DFT results

We ran harmonic transition-state theory on r2SCAN+rVV10//rev-vdW-DF2 on the dissociation step Nb(CH3)3Cl2(a) → Nb(CH3)2Cl2(a) + CH3(a) on the Si-terminated NbSi2(10-12) slab with extra Si preadsorbed at an areal density of 13.7 nm⁻² (1.53 nm² surface supercell) (remark: the same calculation in rev-vdW-DF2 missed its lab check on clean surfaces' barriers; an adsorbed state may be short-lived; a ligand has nearly left the adsorbed molecule; the layer has a lower arrangement that the search missed; the barrier may be too high, as the path starts above the reactants' lowest state; may be too fast, as any rise to the separated fragments isn't counted) and found that its 200 °C forward rate constant, log10(k/s⁻¹) is 2.0, its 300 °C forward rate constant, log10(k/s⁻¹) is 3.7 and its 400 °C forward rate constant, log10(k/s⁻¹) is 4.8. When N2O(ads) → N2(ads) + O(ads) on Rh(111) at a Cl precoverage of 6.0 nm⁻² (1.01 nm² surface supercell) is calculated with harmonic transition-state theory on r2SCAN+rVV10//rev-vdW-DF2 (remark: the same calculation in rev-vdW-DF2 missed its lab check on clean surfaces' barriers; the slab's lower magnetic state isn't used), the 200 °C forward rate constant, log10(k/s⁻¹) is 6.8, the 300 °C forward rate constant, log10(k/s⁻¹) is 7.7, the 400 °C forward rate constant, log10(k/s⁻¹) is 8.4, the log10 k_b (s⁻¹ per site, unit coverages) at 300 °C is -11.2 and the log10 γ (reaction probability per gas-phase collision with the surface, no blocking by the layer, 300 °C) is -2.2.